At the r2SCAN+rVV10 level, the antipolar Pbca phase of Hf₀.₅Zr₀.₅O₂ with Ga substituted on 12.5% of the cation sites and 3.12% of the O sites vacant for charge compensation (clamped to the polar phase's (001) plane at 0% biaxial strain, in its own lowest orientation, one quasi-random Hf14Zr14Ga4O62 cell) shows an average QTAIM atomic charge of Ga of 2.01 e, an average QTAIM atomic charge of Hf of 2.72 e, an average QTAIM atomic charge of Zr of 2.69 e and an average QTAIM atomic charge of O of -1.35 e.